[PBE0@PBE] AlNO₄ in P3₁21: calculated band gap = 8.63 eV